DFT results

With HSE06, we obtain for rhombohedral molybdenum triboride (space group No. 166) (biaxial ε_∥ = +0.8%, (0001) plane) a calculated band gap of 0.00 eV.
With LDA, we obtain for BaZn2O3 (space group Immm) a hole mass (harmonic mean over directions) of 0.887 m_e.
Calculations on cubic Nb2MoRu (space group No. 225) with PBEsol yield a formation energy of -0.24 eV per atom.
With MS1, we obtain for LaW2Si2C (space group P4/mmm) a volume of 16.2 Å³ per atom.